First-principles data

We ran vdW-DF on MgSc2Se (magnesium scandium selenide) (space group R-3m, no. 166) and found that its V/N is 24 Å³ per atom.
We ran GGA-PBEsol on intermetallic RhIr2Al4 (space group R-3m, no. 166) and found that its bulk modulus B_0 is 189 GPa.
When BiLi4RbCsSb (space group Pmm2, no. 25) is calculated with PBEsol+D3, the computed minimum direct band gap is 0.540 eV.
When Hf6C (space group P-31m) is calculated with HSE, the N(E) within ~0.4 eV of E_F is 0.487 states/eV per atom.